Simulation summary

When rhombohedral Li2TaNbO6 (lithium tantalum niobium oxide) (R3) (biaxially strained by +1.6% in the (0001) plane) is calculated with DFT (PBEsol), the hole mass (harmonic mean over directions) is 2.143 m_e, the energy relative to the unstrained cell is 3.169 meV/atom and the mean in-plane stress, positive in tension is 3.422 GPa.

When orthorhombic hafnium zirconate (Pmmn) (+1.5% biaxial (001) strain at constant perpendicular cell length) is calculated with DFT (PBEsol) (remark: doubtful), the hole mass (harmonic mean over directions) is 1.435 m_e.

We ran r2SCAN meta-GGA on trigonal Ga5InN6 (gallium indium nitride) (P3m1) (+1% biaxial (0001) strain at constant perpendicular cell length) and found that its hole mass (harmonic mean over directions) is 0.585 m_e, its energy relative to the unstrained cell is 3.210 meV/atom and its mean in-plane stress, positive in tension is 4.205 GPa.

When orthorhombic Cs2Tl2Br3Cl3 (Fmm2) (uniaxially strained by +1.6% along [010], zero transverse strain) is calculated with r2SCAN meta-GGA (remark: doubtful), the hole mass (harmonic mean over directions) is 0.573 m_e.

When SbIn3O6 (R3) is calculated with DFT (PBEsol), the hole mass (harmonic mean over directions) is 1.813 m_e.

We ran DFT (PBEsol) on InAl5P6 (P3m1) and found that its hole mass (harmonic mean over directions) is 0.378 m_e, its shear modulus (Hill average) is 43.02 GPa, its Young's modulus (Hill average) is 110.1 GPa, its elastic constant C11 is 148.7 GPa and its elastic constant C12 is 54.57 GPa.

When monoclinic KH2PO3Te (Cm) is calculated with SCAN (remark: doubtful), the hole mass (harmonic mean over directions) is 1.617 m_e.

We ran DFT (PBEsol) on rhombohedral Sn4S7Se (R3m) (biaxially strained by +2.4% in the (0001) plane) and found that its hole mass (harmonic mean over directions) is 0.751 m_e, its energy relative to the unstrained cell is 7.137 meV/atom and its mean in-plane stress, positive in tension is 1.998 GPa.

We ran DFT (PBE) on monoclinic Sc2GaAlO6 (scandium gallium aluminum oxide) (Cm) (at 2.5 GPa) (remark: doubtful) and found that its hole mass (harmonic mean over directions) is 2.873 m_e.

Experimentally, CdIn2S4 (Fd-3m) has a hole mass of 0.3 m_e. We ran DFT-LDA on cubic cadmium thioindate (Fd-3m) and found that its hole mass (harmonic mean over directions) is 0.905 m_e.

When an ultrathin sheet of Bi4S3Te3 (uniaxial strain of +1% in the sheet plane, transverse to the shortest primitive vector) is calculated with DFT (PBE) (remark: doubtful), the hole mass (harmonic mean over directions) is 0.740 m_e.

We ran DFT (PBEsol) on rhombohedral InAl3O6 (indium aluminum oxide) (R3) (biaxially strained by +1.5% in the (10-10) plane) (remark: doubtful) and found that its hole mass (harmonic mean over directions) is 1.672 m_e.

We ran LAK on monoclinic GaAlAsP (Cm) (uniaxial strain ε = +3% along [100]) and found that its hole mass (harmonic mean over directions) is 0.285 m_e.

We ran DFT (PBEsol) on monoclinic Mg4TeSeS2 (Cm) (remark: doubtful) and found that its hole mass (harmonic mean over directions) is 0.640 m_e.

When monoclinic Al8Te2Se3S3 (Cm) is calculated with vdW-DF-cx, the hole mass (harmonic mean over directions) is 0.672 m_e.

We ran DFT-LDA on orthorhombic BeCd2PbSe4 (beryllium cadmium lead selenide) (Pmm2) and found that its hole mass (harmonic mean over directions) is 0.409 m_e.

When CdI2-type hafnium(IV) sulfide (uniaxial strain ε = +1% along [1-100]) is calculated with DFT-LDA, the hole mass (harmonic mean over directions) is 0.629 m_e.

We ran PBE+D3(BJ) on PbZnI4 (P3m1) and found that its hole mass (harmonic mean over directions) is 0.797 m_e.

When monoclinic MgZn2O3 (magnesium zinc oxide) (Cm) (uniaxially strained by +2.4% along [100], zero transverse strain) is calculated with DFT-LDA, the hole mass (harmonic mean over directions) is 0.656 m_e.

When monoclinic Na6LiAgS4 (sodium lithium silver sulfide) (C2/m) is calculated with DFT (PBEsol) (remark: doubtful), the hole mass (harmonic mean over directions) is 1.691 m_e.

We ran DFT (PBEsol) on RbLiTaNbO6 (R3m) and found that its hole mass (harmonic mean over directions) is 1.551 m_e, its shear modulus (Hill average) is 44.64 GPa, its Young's modulus (Hill average) is 121.1 GPa, its Poisson's ratio (Hill average) is 0.356 and its longitudinal speed of sound in a polycrystal is 5.776 km/s.

When rhombohedral scandium orthoaluminate (R-3c) (at 15 GPa) is calculated with DFT (PBEsol), the hole mass (harmonic mean over directions) is 0.917 m_e.

We ran rSCAN on monoclinic Mg2CdIn2SiO8 (Cm) (remark: doubtful) and found that its hole mass (harmonic mean over directions) is 2.369 m_e.

When HfPtS4 (P2/m) is calculated with DFT (PBE), the hole mass (harmonic mean over directions) is 0.580 m_e.

We ran PBE+U on TiSn2SiO8 (P3m1) (at 4 GPa) and found that its hole mass (harmonic mean over directions) is 3.040 m_e.

We ran rVV10 on trigonal GeSi7C8 (P3m1) and found that its hole mass (harmonic mean over directions) is 0.620 m_e.

When delafossite-type copper tantalum nitride (uniaxial strain ε = -1% along [1-100]) is calculated with r2SCAN meta-GGA, the hole mass (harmonic mean over directions) is 0.349 m_e, the energy relative to the unstrained cell is 1.438 meV/atom and the uniaxial stress, positive in tension is -3.465 GPa.

When tetragonal SnSi4C5 (I-4m2) (biaxially strained by -3% in the (100) plane) is calculated with GFN1-xTB (tight binding), the hole mass (harmonic mean over directions) is 0.827 m_e, the energy relative to the unstrained cell is 30.26 meV/atom and the mean in-plane stress, positive in tension is -14.35 GPa.

When MgZnO2 (R-3m) is calculated with DFT-LDA (remark: doubtful), the hole mass (harmonic mean over directions) is 1.153 m_e.

We ran PBE+D3 on orthorhombic Sn2S3Se (Ima2) (biaxially strained by +1% in the (001) plane) (remark: doubtful) and found that its hole mass (harmonic mean over directions) is 0.742 m_e.

When orthorhombic KBiTi2O6 (potassium bismuth titanium oxide) (Pmm2) (at the lattice parameters of KBiHf2O6) is calculated with r2SCAN meta-GGA (remark: doubtful), the hole mass (harmonic mean over directions) is 2.051 m_e.

When monoclinic yttrium orthoniobate (P21) is calculated with r2SCAN meta-GGA (remark: doubtful), the hole mass (harmonic mean over directions) is 2.007 m_e.